DFT results

MgBe2P2 (space group P-3m1), at 300 K by DFT (r2SCAN) => κph ∥ a 15 W m-1 K-1, b-direction phonon thermal conductivity kph 15 W m-1 K-1, LTC along the c-axis 11 W m-1 K-1
monoclinic VS₃ (space group P2₁/m, no. 11), at a temperature of 600 K by r²SCAN+rVV10 => κph ∥ a 4.2 W m-1 K-1, b-direction phonon thermal conductivity kph 6.1 W m-1 K-1, LTC along the c-axis 0.74 W m-1 K-1
rhombohedral Ca₆N₂Te₃ (space group R-3c, no. 167), at a temperature of 600 K by r²SCAN+rVV10 => κph ∥ a 1.2 W m-1 K-1, b-direction phonon thermal conductivity kph 1.2 W m-1 K-1, LTC along the c-axis 1.8 W m-1 K-1
double perovskite Sr₂CaIrO₆, at a temperature of 600 K by DFT (r2SCAN) => lattice thermal conductivity κL 1.6 W m-1 K-1, isotope-pure lattice thermal conductivity (LTC) 1.6 W m-1 K-1, lattice thermal conductivity at a grain size of 100 nm 1.4 W m-1 K-1, thermal diffusivity of the lattice 0.58 mm²/s, heat capacity at constant volume (Cv) 2.83 MJ/(m³ K), heat-capacity-weighted anharmonic linewidth (% of frequency) 6.2